According to TM, Sc2Ag2Ti2Se5S3 (Cm) (remark: doubtful: it includes the strain energy of another functional's geometry) has an energy of mixing from ScAgTiS4 and ScAgTiSe4 in the Imma structure of 6.577 meV/atom.